| Compound | Symmetry | System | Method | Calculated minimum direct band gap [eV] |
|---|---|---|---|---|
| Rb2AgLaCl6 | Fm-3m, cubic | -0.75% isotropic strain within the (110) plane | HSE06@PBE | 5.533 |